Simulation summary

Task: estimate the optB88-vdW//rev-vdW-DF2 result for the reaction SiH2Cl2* → SiH2Cl* + Cl* on Si-terminated IrSi(011) (axes b < a < c) precovered with 4.4 PF3 per nm² (1.57 nm² cell) (remark: the same calculation in rev-vdW-DF2 missed its lab check on clean surfaces' barriers; the clean surface's value is doubtful; it binds differently on the clean surface).
Answer: ΔΔE_TS (covered − clean, each vs. gas phase) 1.11 eV

Task: estimate the HISS result for a vacant O site paired with an Al-on-Ga substitution in β-gallia (C2/m) (on the Ga site with 6 O neighbours at a mean 2.00 Å and the O site with 4 Ga neighbours at a mean 2.01 Å, net spin 0 μB at charge +2 and 1 μB at charge +1, in a metastable form at charge +1) (remark: one charge is never the lowest (negative U); it has rearranged away from the named sites; the pair isn't bound at some charges; such values missed their lab check).
Answer: ΔE_rel at q = +2, initial geometry q = +1 1.29 eV, Huang–Rhys S of the final charge state +2 after a vertical transition at the geometry of charge state +1 37, effective vibrational quantum ħΩ at charge +2 along the generalized coordinate Q between charge states +2 and +1 30 meV and effective vibrational quantum ħΩ at charge +1 along the generalized coordinate Q between charge states +2 and +1 26 meV

Q: What does rev-vdW-DF2 give for the elementary step Al(Me-amd)(CH3)* → Al(CH3)* + Me-amd* on the Al-terminated Ni2Al3(10-11) surface (Me-amd: N,N'-dimethylacetamidinate)?
A: The transition-state Al–N bond length for the bond being broken is 2.65 angstrom, the magnitude of the TS imaginary frequency with the slab atoms held fixed is 100 cm^-1 and the ZPE difference between transition state and initial state is 0.01 eV.

Task: estimate the RPBE result for interstitial nitrogen at the Σ = 11 (113)[1-10] symmetrical tilt grain boundary in fluorite-type NiSi2 (one solute atom per 0.72 nm²) (remark: not checked against measurements; may depend strongly on the coverage; the cut leaves faces that lie above the crystal's plain ones).
Answer: Δ(2γ_int) per solute atom in the Rice-Wang model, solute at its most stable site on either fracture surface (negative = embrittling) -0.58 eV

Task: estimate the rev-vdW-DF2 result for the AlCl3/IrAl(110) adsorption system (Al/Ir-terminated, 2.9 PF3/nm² preadsorbed) (1.02 nm² cell).
Answer: shortest Al–Ir bond length between adsorbate and surface 2.44 angstrom, nearest-neighbor distance from adsorbate Al to surface Al 3.12 angstrom, shortest Cl–Al bond length between adsorbate and surface 2.48 angstrom and longest Al-Cl bond length in the adsorbate 2.28 angstrom

Task: estimate the HSE06 on r2SCAN geometries result for an O atom (neighbours Ga at 1.80 Å (which has 3 O), Ga at 1.91 Å (5 O), Ga at 1.95 Å (5 O); 3.27 Å from the defect) at an O vacancy holding one H (charge 0; as H on metal; the missing O was bonded to 2 Ga and 1 Zn; nearest metals Ga at 1.6 Å, Ga at 1.9 Å, Zn at 2.3 Å, Ga at 3.0 Å and Ga at 3.3 Å) in amorphous Ga-Zn mixed oxide with a molar Ga-to-Zn ratio of 5:1 (remark: a learned potential made the glass; this form is never the stable one in HSE06).
Answer: l = 0 component of the spin population in the atom's PAW augmentation sphere 0.005 electrons and n_p↑ − n_p↓ within the atomic PAW sphere 0.047 electrons

Q: What does HSE06 ΔSCF on r2SCAN geometries give for an O atom (of a hydroxyl; neighbours Zn at 1.95 Å (which has 3 O), Zn at 2.00 Å (4 O), Zn at 2.22 Å (5 O); H at 0.976 Å; 0.98 Å from the defect) at interstitial H (charge -1; as a hydroxyl; nearest metals Zn at 2.4 Å, Ga at 2.4 Å, Zn at 2.5 Å, Zn at 2.6 Å and Ga at 2.6 Å) in amorphous In-Ga-Zn oxide (In:Ga:Zn = 1:3:6) (remark: a learned potential made the glass; metals trap two of the electrons, and in HSE06 such forms are almost never as stable as charge +1; includes a lasting rearrangement of the glass; without the cell's charged background, about 0.2 eV higher per unit of positive charge)?
A: The oxygen 1s core-level binding energy minus its mean value in the film without defects is 0.56 eV.

Q: What does r2SCAN + transition-state theory give for interstitial H in a non-crystalline In-Ga-Zn mixed oxide (In:Ga:Zn = 1:3:2 by moles of metal) (mean over sites) (remark: a learned potential made the glass; not checked against measurements)?
A: The log10 proton-transfer rate constant (s⁻¹) at 100 °C, O–H···O → O···H–O, lowest-barrier hop, q = +1 is 4.5 and the log10 proton-transfer rate constant (s⁻¹) at 250 °C, O–H···O → O···H–O, lowest-barrier hop, q = +1 is 6.8.

Q: What does r2SCAN+rVV10 give for the band of the symmetric Si-C stretch of CH3 bonded to Si (one mode per cell) at the reacting site after the step O-H* + SiMe3(NMe2) → O-SiMe3* + HNMe2 on TiN(111), with a full layer of O in the places of the next N, and H on one O in three (0.9 nm² cell) (remark: such values missed their lab check in r2SCAN+rVV10; an idealized termination; the product may have lower forms)?
A: The vibrational frequency in the harmonic approximation is 632 cm^-1 and the harmonic wavenumber after deuteration (H → D) is 568 cm^-1.

Task: estimate the DFT-r2SCAN result for interstitial O near the Si(001)/Si2N2O interface (0.3 Å into the Si from interface 2, bonded to 2 Si at charge 0, bonded to 2 Si at charge -2) (remark: one site in one model; its rebonding leaves an atom further out short of a bond; the defect moves or rebonds away from this site; the same calculation in HSE06 missed its lab check).
Answer: effective correlation energy U (negative for negative-U behavior), charge state -1 -1.90 eV

Task: estimate the rev-vdW-DF2//r2SCAN+rVV10 result for Sn(NMe2)4 adsorbed on fluorinated rutile SnO2(110), with 4.7 terminal F and 4.7 bridging F per nm² (coverage 0.78 per nm², reacted: its Sn on 2 F, rearranged, and in the adsorbate 1 Sn-N bond opened and 1 N-N bond formed) (remark: not checked against measurements; electrons probably enter the slab's conduction band, so it's sensitive to the cell and method; depends on the slab's thickness; other products may be lower).
Answer: adsorption energy with surface reaction, referenced to the gas-phase molecule (exothermic negative) -2.78 eV

Q: What does DFT-HSE06 give for an O atom (bonded to 3 Al at 1.72 to 1.87 Å; 1.8 Å into the amorphous Al2O3 from the interface) in a stack of Al2O3 on Ga-terminated GaSb(001) (remark: one small model of the interface)?
A: The IAO partial charge on O in the ground state is -0.91 e.